Calculated properties

At the r2SCAN+rVV10 level, K$_3$CmAs$_2$S$_8$ (C2/c, no. 15) shows an EFG tensor eigenvalue V$_{zz}$ for As of -4.20 ×10²¹ V/m², a (V$_{xx}$ − V$_{yy}$)/V$_{zz}$ at the As site of 0.14, an absolute value of the nuclear quadrupole coupling constant of arsenic of 31.6 MHz and a highest As NQR frequency of 15.9 MHz.
At the r2SCAN+rVV10 level, AgBiSbS$_4$ (Imma, no. 74) shows a ρλ figure of merit along the worst transport axis of 43.2 ×10⁻¹⁶ Ω m².
According to r2SCAN+U, ZnFeF5·2H2O (Imma) has a B$_0$ of 63 GPa.
At the r²SCAN level, PdPt$_3$Ga (Cmcm, no. 63) shows a palladium 4d density of states at the Fermi energy per eV per palladium atom of 0.81, a platinum 5d density of states at the Fermi energy per eV per platinum atom of 0.78, a gallium 4s density of states at the Fermi energy per eV per gallium atom of 0.052 and a gallium 4p density of states at the Fermi energy per eV per gallium atom of 0.17.
According to r²SCAN, Er$_3$Pd$_{20}$P$_6$ (Fm-3m, no. 225) has an avg. Bader vol. (Er) of 14.7 Å³, an avg. Bader vol. (Pd) of 16.5 Å³ and an avg. Bader vol. (P) of 12.3 Å³.
According to r²SCAN, Ba$_2$Ag$_3$Al$_5$ (Ibam, no. 72) has a plasma energy of 3.17 eV, an rms Fermi velocity ⟨v_F²⟩^(1/2) of 4.46 ×10⁵ m/s, an electrical resistivity times electron MFP of 23.3 ×10⁻¹⁶ Ω m², a lowest Drude plasma frequency of 2.73 eV, a highest plasma frequency ω$_p$ in any direction of 3.56 eV and a figure of merit ρλ along the optimal transport axis of 18.1 ×10⁻¹⁶ Ω m².
At the r²SCAN level, TaCu$_5$Au$_4$ (P4/mmm, no. 123) shows an avg. Bader vol. (Ta) of 15.0 Å³, an avg. Bader vol. (Cu) of 11.4 Å³ and an avg. Bader vol. (Au) of 18.3 Å³.
At the r²SCAN level, FeRuRh$_6$ (P4/mmm, no. 123) shows a plasma energy of 4.67 eV, an rms Fermi velocity ⟨v_F²⟩^(1/2) of 3.78 ×10⁵ m/s, an electrical resistivity times electron MFP of 9.36 ×10⁻¹⁶ Ω m², a lowest Drude plasma frequency of 3.98 eV, a highest plasma frequency ω$_p$ in any direction of 4.98 eV and a figure of merit ρλ along the optimal transport axis of 8.46 ×10⁻¹⁶ Ω m².